First-principles data

At the HSE06@PBE level, Mg2LaTaO6 (R-3) (+1% biaxial strain in the (0001) plane) shows a theoretical smallest direct gap of 5.991 eV.
According to HSE06@PBE, strontium lanthanum gallate (No. 107) (+1.5% biaxial strain in (110), no Poisson relaxation) has a theoretical smallest direct gap of 5.443 eV.